{"formula": "orthorhombic LaLuO3(100)/cubic FeCo(110) interface", "xc": "r2SCAN+rVV10", "remark": "an idealized interface; this method failed its lab check", "clamped-ion inverse interface capacitance [m²/F]": -0.3, "ΔEOT (frozen ions) [Å]": -0.1}
{"formula": "orthorhombic SrZrO3(001)/cubic NiAl(110) interface", "xc": "r2SCAN+rVV10", "remark": "an idealized interface; this method failed its lab check", "clamped-ion inverse interface capacitance [m²/F]": 0.7, "ΔEOT (frozen ions) [Å]": 0.2}